Cu$_2$CdSnSe$_2$S$_2$ (100) (space group #5); the study of adsorption in HSE06+D4 (starting from r²SCAN+rVV10's structures); HSE06-D4 E$_{ad}$ of O 2.53 eV; HSE06-D4 E$_{ad}$ of S 1.11 eV; HSE06+D4 adsorption energy difference (O minus S) 1.426 eV
orthorhombic MgSiN2 (space group Pna21), (010) surface; the study of adsorption in HSE06+D4 (starting from r²SCAN's structures); HSE06-D4 E$_{ad}$ of O 1.54 eV; HSE06-D4 E$_{ad}$ of S -0.63 eV; HSE06+D4 adsorption energy difference (O minus S) 2.169 eV
CdAlSbSe (space group R3m), (11-20) surface; the study of adsorption in HSE06+D4 (starting from r²SCAN+rVV10's structures); HSE06-D4 E$_{ad}$ of O -0.15 eV; HSE06-D4 E$_{ad}$ of S -0.48 eV; HSE06+D4 adsorption energy difference (O minus S) 0.329 eV
Tb2Te3 (space group Fddd), (010) surface; the study of adsorption in HSE06+D4 (starting from r²SCAN+rVV10's structures); HSE06-D4 E$_{ad}$ of O 0.51 eV; HSE06-D4 E$_{ad}$ of S -0.50 eV; HSE06+D4 adsorption energy difference (O minus S) 1.008 eV
W$_4$Mo$_5$ (110) (space group #139); the study of adsorption in HSE06+D4 (starting from r²SCAN's structures); HSE06-D4 E$_{ad}$ of O -1.90 eV; HSE06-D4 E$_{ad}$ of N -2.31 eV; HSE06+D4 adsorption energy difference (N minus O) -0.41 eV
AgCdAlTe$_3$ (011) (space group #20); the study of adsorption in HSE06+D4 (starting from r²SCAN+rVV10's structures); HSE06-D4 E$_{ad}$ of O 0.80 eV; HSE06+D4 adsorption energy difference (O minus S) 0.778 eV
sulvanite-type Cu$_3$TaTe$_4$ (100); the study of adsorption in HSE06+D4 (starting from r²SCAN+rVV10's structures); HSE06-D4 E$_{ad}$ of O 1.32 eV; HSE06-D4 E$_{ad}$ of S 0.39 eV; HSE06+D4 adsorption energy difference (O minus S) 0.927 eV
SrAgSb (10$\bar{1}$2) (space group #194); the study of adsorption in HSE06+D4 (starting from r²SCAN's structures); HSE06-D4 E$_{ad}$ of O 0.23 eV
Nb$_2$CuSi$_2$ (201) (space group #127); the study of adsorption in HSE06+D4 (starting from r²SCAN's structures); HSE06-D4 E$_{ad}$ of O -1.151 eV
Ta$_2$Mo (103) (space group #139); the study of adsorption in HSE06+D4 (starting from r²SCAN's structures); HSE06-D4 E$_{ad}$ of O -2.547 eV
Lu$_3$NiRh$_2$ (103) (space group #123); the study of adsorption in HSE06+D4 (starting from r²SCAN's structures); HSE06-D4 E$_{ad}$ of O -2.17 eV; HSE06-D4 E$_{ad}$ of N -1.93 eV; HSE06+D4 adsorption energy difference (N minus O) 0.24 eV
CaIrSn (101) (space group #62); the study of adsorption in HSE06+D4 (starting from r²SCAN's structures); HSE06-D4 E$_{ad}$ of O -0.52 eV; HSE06-D4 E$_{ad}$ of C 1.41 eV; HSE06+D4 adsorption energy difference (C minus O) 1.93 eV
Ti$_2$NbMo$_2$ (11$\bar{2}$0) (space group #166); the study of adsorption in HSE06+D4 (starting from r²SCAN's structures); HSE06-D4 E$_{ad}$ of O -3.06 eV
Nb3Al2C (space group P4132), (110) surface; the study of adsorption in HSE06+D4 (starting from r²SCAN's structures); HSE06-D4 E$_{ad}$ of O -1.96 eV
B1 PbSe (110); the study of adsorption in HSE06+D4 (starting from r²SCAN+rVV10's structures); HSE06-D4 E$_{ad}$ of O 2.14 eV; HSE06-D4 E$_{ad}$ of S 0.81 eV; HSE06+D4 adsorption energy difference (O minus S) 1.332 eV
Sc$_3$Pd$_2$Hg$_3$ (11$\bar{2}$1) (space group #189); the study of adsorption in HSE06+D4 (starting from r²SCAN's structures); HSE06-D4 E$_{ad}$ of O -2.33 eV
Heusler Ni$_2$ZrGa (110); the study of adsorption in HSE06+D4 (starting from r²SCAN's structures); HSE06-D4 E$_{ad}$ of O -2.13 eV; HSE06-D4 E$_{ad}$ of N -2.11 eV; HSE06+D4 adsorption energy difference (N minus O) 0.02 eV
cementite-type Pd$_3$P (110); the study of adsorption in HSE06+D4 (starting from r²SCAN's structures); HSE06-D4 E$_{ad}$ of O 0.46 eV
Y$_3$PtGe$_2$ (101) (space group #62); the study of adsorption in HSE06+D4 (starting from r²SCAN's structures); HSE06-D4 E$_{ad}$ of O -3.28 eV
Sc$_4$TiN$_5$ (001) (space group #139); the study of adsorption in HSE06+D4 (starting from r²SCAN's structures); HSE06-D4 E$_{ad}$ of O 0.21 eV
Ta$_5$Nb$_2$W$_5$ (001) (space group #12), slab: large; the study of adsorption in HSE06+D4 (starting from r²SCAN's structures) (remark: on one of two sides that nearly tie); HSE06-D4 E$_{ad}$ of O -2.341 eV
PbSn$_4$Te$_5$ (001) (space group #139); the study of adsorption in HSE06+D4 (starting from r²SCAN+rVV10's structures); HSE06-D4 E$_{ad}$ of O 1.90 eV; HSE06-D4 E$_{ad}$ of S 0.67 eV; HSE06+D4 adsorption energy difference (O minus S) 1.23 eV
WNiSi (210) (space group #62); the study of adsorption in HSE06+D4 (starting from r²SCAN's structures); HSE06-D4 E$_{ad}$ of O -0.96 eV
β-WB (130); the study of adsorption in HSE06+D4 (starting from r²SCAN's structures); HSE06-D4 E$_{ad}$ of O -1.318 eV
Ge$_4$Te$_3$S (11$\bar{2}$0) (space group #160); the study of adsorption in HSE06+D4 (starting from r²SCAN+rVV10's structures); HSE06-D4 E$_{ad}$ of O 1.15 eV; HSE06-D4 E$_{ad}$ of S 0.34 eV; HSE06+D4 adsorption energy difference (O minus S) 0.81 eV
chalcopyrite ZnSnAs$_2$ (001); the study of adsorption in HSE06+D4 (starting from r²SCAN+rVV10's structures); HSE06-D4 E$_{ad}$ of O 0.96 eV; HSE06-D4 E$_{ad}$ of S -0.40 eV; HSE06+D4 adsorption energy difference (O minus S) 1.364 eV
wurtzite-stannite Cu$_2$MgSiS$_4$ (010); the study of adsorption in HSE06+D4 (starting from r²SCAN's structures); HSE06-D4 E$_{ad}$ of O 1.82 eV; HSE06-D4 E$_{ad}$ of S 1.13 eV; HSE06+D4 adsorption energy difference (O minus S) 0.684 eV
Ca$_2$CdN$_2$ (110) (space group #139); the study of adsorption in HSE06+D4 (starting from r²SCAN's structures); HSE06-D4 E$_{ad}$ of O 1.17 eV
Ti$_2$NbGa (001) (space group #63); the study of adsorption in HSE06+D4 (starting from r²SCAN's structures); HSE06-D4 E$_{ad}$ of O -3.351 eV
BaIrGe$_3$ (100) (space group #107); the study of adsorption in HSE06+D4 (starting from r²SCAN's structures); HSE06-D4 E$_{ad}$ of O -0.74 eV; HSE06-D4 E$_{ad}$ of C 3.10 eV; HSE06+D4 adsorption energy difference (C minus O) 3.84 eV
Mg3CdTe4 (space group P-4m2), (001) surface; the study of adsorption in HSE06+D4 (starting from r²SCAN+rVV10's structures); HSE06-D4 E$_{ad}$ of O 1.65 eV; HSE06-D4 E$_{ad}$ of S 0.45 eV; HSE06+D4 adsorption energy difference (O minus S) 1.197 eV
Co$_2$Al$_2$Si (0001) (space group #164); the study of adsorption in HSE06+D4 (starting from r²SCAN's structures); HSE06-D4 E$_{ad}$ of O -1.20 eV